Calculated properties

Formula, Space group, Case, Theory, Calculated energy gap [eV], lab value
MoRh3Al2, P4/mmm, "(110) surface, 8.1 Å film", DFT-HSE06, 0.00, -
GaCu2Y2 (110), Cmmm, 3.9 Å thick film, DFT-HSE06, 0.00, -
Sn2Ir, -, "slab model of the (311) surface, approximately 8 Å thick, with Pb on the outermost Sn sites", HISS, 0.00, -
BaCuSe2, -, "(001) film, about 9 Å thick (on the ordered crystal's own axes), with S for the outermost Se", DFT-r2SCAN, 0.00, -
HfY2MgO6 (010), P2_1/c, 8.5 Å thick film, HISS, 5.19, -
Sc4Ni2GaGe4, C2/m, "(110) surface, 3.8 Å film", DFT-PBEsol, 0.00, -
Sc2SiGeO7, P2_1, -, DFT-HSE06, 6.57, -
MoTi2Sb (110), P4/mmm, 9.6 Å thick film, DFT-HSE06, 0.00, -
B5As3Sb2, C2, "(100) surface, 3.9 Å film", DFT-HSE06, 0.00, -
Sr3AsBi, Pmmn, "(100) surface, 7.2 Å film", DFT-HSE06, 0.41, -
In2Ga3PSb4, R3m, "(11-20) surface, 6.5 Å film", HSE12s+SOC, 0.62, -
NbZrSe4, P2/m, "2D sheet, 1L nanosheet", HSE06+D3(BJ), 0.00, -
C49-TiSi2 (110), -, 13.6 Å thick film, HSE12s, 0.00, "bulk TiSi2 (C49, Cmcm): band gap 0 eV (metallic, no gap)"
TaMo, C2/m, "(010) surface, 9.0 Å film", HISS+SOC, 0.00, -
ScHf4Zn5, P4/mmm, "(110) surface, 9.2 Å film", HISS, 0.00, -
NiNaO2 (010), Pmmn, 6.8 Å thick film, optB88-vdW, 0.00, -